[r2SCAN meta-GGA] PdNiSn, (010) thin film, with a thickness of about 9 Å, orientation given in the ordered crystal's own axes: calculated band gap = 0.00 eV
[SCAN+rVV10] Zr4TaS10 in C2/m, 2D sheet, thickness of 2 layers: calculated band gap = 0.00 eV
[B3LYP] Ga3Al2P4As in Cm: calculated band gap = 2.43 eV
[r2SCAN+SOC] In2AlN2As(100) surface in Imm2, 3.7 Å thick film: calculated band gap = 2.16 eV
[DFT-LDA] Ca2CdAsBi(110) surface in Cmc21, 8.6 Å thick film: calculated band gap = 0.43 eV
[HSE12] BaSO4 (barium sulfate) in Pnma, (001) surface, 7.1 Å thick film: calculated band gap = 7.26 eV
[HSE12s] Na2Li2NpO5(010) surface in Cm, 9.0 Å thick film: calculated band gap = 3.97 eV
[DD-RSH-CAM] MgAg2SiS4 in I-42m: calculated band gap = 3.11 eV
[r2SCAN meta-GGA] Y3Pd2Al(101) surface in P4/mmm, 9.9 Å thick film: calculated band gap = 0.00 eV
[HSE06 hybrid DFT] Au3Ag2(110) surface in P4/m, 18.0 Å thick film: calculated band gap = 0.00 eV
[optB88-vdW] TiSnPt2Se8 in Cm: calculated band gap = 0.40 eV
[revPBE0] Cs2MgBr3Cl in Immm: calculated band gap = 5.90 eV
[HISS] SrSnO3 (strontium stannate) in R-3c, (11-20) surface, 11.5 Å thick film: calculated band gap = 3.82 eV; vs lab value: bulk SrSnO3 (perovskite, Pnma): optical gap = 4.06 eV
[HSE12s] NaBeP(11-20) surface in P-6m2, 3.7 Å thick film: calculated band gap = 1.66 eV
[HSE06 hybrid DFT] Pt5Zn4Ga(101) surface in P4/mmm, 5.6 Å thick film: calculated band gap = 0.00 eV
[HSE06 hybrid DFT] Pd2AgSn4(10-11) surface in R-3m, 3.7 Å thick film: calculated band gap = 0.00 eV
[HSE06 hybrid DFT] La2PtAl in R3m, (11-20) surface, 11.3 Å film: calculated band gap = 0.00 eV
[HSEsol] CaZnGa3(100) surface in I4mm, 4.1 Å thick film: calculated band gap = 0.00 eV
[rVV10] HfTi2Se6 in P-31m, 2D sheet, thickness of 2 layers: calculated band gap = 0.00 eV
[vdW-DF3-opt1] Cs4ZnAs2(11-20) surface in R-3m, 15.4 Å thick film: calculated band gap = 0.28 eV
[mBEEF] Mo8C3P in P422: calculated band gap = 0.00 eV
[HSE12] YbIr, (110) thin film, around 12 angstroms thick, outermost iridium swapped out for cobalt: calculated band gap = 0.00 eV
[HISS] KNaCu2Te2(11-20) surface in P-3m1, 11.0 Å thick film: calculated band gap = 2.55 eV
[SG4] Ag3ZnIn8, (111) thin film, film thickness ~11 Å: calculated band gap = 0.00 eV
[r2SCAN+D3(BJ)-ATM] Y2ZnSn in P21/m, (010) surface, 6.3 Å film: calculated band gap = 0.00 eV
[GGA-PBEsol] CoAgAl2 in I-4m2: calculated band gap = 0.00 eV
[HSE03] BaLiCuAs2 in P4/nmm: calculated band gap = 0.00 eV
[HSE06 hybrid DFT] brucite-type H2CoO2 (remark: doubtful: the run may have ended in a false, metastable or unconverged electronic or spin state): calculated band gap = 0.00 eV
[rev-vdW-DF2] Mg3La2Pd2 in C2/m: calculated band gap = 0.00 eV
[r2SCAN meta-GGA] MgB(11-20) surface in R-3m, 7.8 Å thick film: calculated band gap = 0.00 eV
[HSE06 hybrid DFT] SrMg2Ag in Cmcm, (001) surface, 12.6 Å film: calculated band gap = 0.00 eV
[DFT-LDA] Ag2CuAsSe4 in C2: calculated band gap = 0.00 eV